DFT results

| Formula | Symmetry | System | Theory | Remark | Result |
|---|---|---|---|---|---|
| α-quartz SiO2 | P3_221 | N–Mg defect pair (N_O–Mg_Si), charge +2, spin 1/2, about C1 symmetry, nucleus: Mg with 4 O at 1.82 to 2.14 Å, part of the defect, 2.88 Å from the atom with the most spin | HSE | the sign means little, as η is near 1 | ²⁵Mg NQCC 17.1 MHz; EFG asymmetry parameter η 0.99 |
| AlN(0001) with 0.75 ML NH2 and 0.25 ML NH3 together capping every top Al atom | - | F atom (in C4HF5; bonded to C; F-C 1.39 Å; one of 3 alike) of reacted hexafluorobutadiene (split into C4HF5 (with H from the slab, on N) and F (with no bond to the surface)), θ = 1.00 nm⁻² | HSE06 ΔSCF on r2SCAN+rVV10 geometries | its lab check passed, but had no case like this; the slab has an unscreened polarization field; the slab's own field lowers the top's lines by roughly 0.55 eV against the substrate's; other products may be lower | fluorine 1s ionisation energy referred to the adsorbate-free surface's vacuum level after calibration against a single measured line 690.13 eV |